crystal; case; theory; remark; result
inward diffusion of N at the Al/Ru-terminated RuAl(110) surface; 1.3 N atoms/nm², from its most stable site on the surface to that up to 2.15 Å deep; BEEF-vdW on rescaled rev-vdW-DF2 geometries; not checked against measurements; overall barrier (without zero-point energy) 1.59 eV
interstitial boron at the (103)/[010] symmetric tilt boundary in MoSi2 (C11b structure); most favorable interstitial site, 1 solute per 0.99 nm² of boundary; r2SCAN meta-GGA; not checked against measurements; segregation energy from an interstitial site in bulk MoSi2 (negative if bound) -0.52 eV
phosphosilicate glass (PSG) with P:Si = 1:8 (Si32P4O74 model); reaction Si-O + CH3OH → Si-OCH3 + H-O of one molecule with one Si-O bond, single typical site, bond length 1.61 Å, target Si coordination: 4 O, leaving O coordination: 2 Si, bond angle at O: 132°, molecule alongside but not yet reacted; r2SCAN+rVV10; the glass is a bond-switching model; "distance from the attacked Si to the leaving O 1.61 Å; distance from the attacked Si to the molecule's O 4.26 Å; distance from the molecule's O to the transferred H 0.97 Å; distance from the leaving O to the transferred H 3.75 Å"
AlN:Li,Si (8.33 and 16.7 cat%, respectively), layered hexagonal structure with the layers fixed flat; 0 GPa, Al36Si8Li4N48 quasirandom supercell, single configuration; r2SCAN+rVV10; -; "effective coordination number of Al 4.6; mean bond length of Al 1.935 Å; effective coordination number of Si 4.4; mean bond length of Si 1.826 Å; effective coordination number of Li 4.8; mean bond length of Li 2.028 Å"
amorphous Ga-Zn-O with Ga:Zn = 2:1; Ga atom (bonded to 5 O at 1.91 to 2.02 Å), defect-free, melt-quenched sample 6; r2SCAN meta-GGA; "such values missed their lab check; a learned potential made the glass"; "quadrupole coupling C_Q of ⁷¹Ga 25.0 MHz; field-gradient asymmetry η 0.17"
H–Ge(100)(2×1) with one Ge–H bond per dimer atom; band of the antisymmetric N-C stretch of CH3 bonded to N (one mode per cell) at the reacting site after the step Ge-H* + SiMe3(NMe2) → Ge-NMe2* + SiHMe3, cell covering 1.3 square nanometres; rev-vdW-DF2; the product may have lower forms; mean length of the stretching bonds 1.457 Å
clean Au(111); ordered monolayer of the phosphonic acid C11H23O3P (R-PO(OH)2 → RPO3H* + ½ H2, R = undec-10-enyl), molecular coverage 3.92 nm⁻², 2 per periodic cell; rev-vdW-DF2; without the herringbone reconstruction; "number of gauche bonds in the tails 0 per cell; mean number of bonds to the surface 2 per molecule; mean bond length from the molecule's O to the surface's Au 2.30 Å"
amorphous In-Ga-O with In:Ga = 2:1; "In atom (neighbours O at 2.05, 2.08, 2.16, 2.22 and 2.24 Å; nearest metal Ga at 3.12 Å), defect-free, melt-quenched sample 5"; HSE06 ΔSCF on r2SCAN geometries; "not checked against measurements; a learned potential made the glass"; core-level In 3d binding-energy shift (relative to its element's mean in the defect-free film) 0.23 eV